Simulation summary

[optB88-vdW//rev-vdW-DF2] reaction CH3C(CH2)CH3* + O* → CH3C(CH2)CH2* + OH* on the Mo(111) surface (remark: the same calculation in rev-vdW-DF2 missed its lab check): activation barrier from reactants adsorbed at infinite separation = 0.78 eV
[r²SCAN+rVV10//rev-vdW-DF2] step SiF* + H* → HF* + Si* on the (0001) facet of Ru (remark: the same calculation in rev-vdW-DF2 missed its lab check): activation barrier from reactants adsorbed at infinite separation = 2.61 eV
[optB88-vdW//rev-vdW-DF2] reaction H2O* + F* → HF* + OH* on the Rh(111) surface (remark: the same calculation in rev-vdW-DF2 missed its lab check; a lower minimum lies just before the saddle): activation barrier from reactants adsorbed at infinite separation = 0.21 eV